Formula & Space group & Functional & Remark & Result \\
\hline
La3InCu4O8 & R-3m & vdW-DF & doubtful: it includes the strain energy of another functional's geometry & excess enthalpy over a mechanical mixture of R-3m LaCuO2 and R-3m InCuO2 46.81 meV per atom \\
Ti2HgI2Br2 & C2/m & r2SCAN & - & formation energy per atom -1.00 eV per atom \\